crystal; case; functional; remark; log10 of the reaction probability per collision from the gas (300 °C, if the layer doesn't block it)
reaction HCOOH* → HCO* + OH* on Ru(0001) precovered with 1.3 hfac per nm²; 1.59 nm² cell, hfac: hexafluoroacetylacetonate; harmonic transition-state theory on optB88-vdW//rev-vdW-DF2; "the same calculation in rev-vdW-DF2 missed its lab check on clean surfaces' barriers; any barrier to entering the layer is left out"; 0.0